Calculations on the gas-phase reaction TeHPh → TeH + Ph with PBE0-D3(BJ) yield a r(Te-C), leaving ligand, reactant geometry of 2.116 angstrom, a total WMBO to the leaving ligand of 0.97, a relaxed force constant of the breaking bond of 242 N/m, a Bader fragment charge of the leaving ligand before dissociation of -0.24 e and an electronic dissociation energy to unrelaxed fragments of 299 kJ mol⁻¹.
Calculations on the gas-phase reaction TePh2 → TePh + Ph with PBE0-D3(BJ) yield a r(Te-C), leaving ligand, reactant geometry of 2.108 angstrom, a total WMBO to the leaving ligand of 0.97, a relaxed force constant of the breaking bond of 241 N/m, a Bader fragment charge of the leaving ligand before dissociation of -0.27 e and an electronic dissociation energy to unrelaxed fragments of 293 kJ mol⁻¹.